{"formula": "Ag2LaSb2", "sg": "#63", "xc": "r²SCAN+rVV10", "average volume per atom [Å³/atom]": 24.5}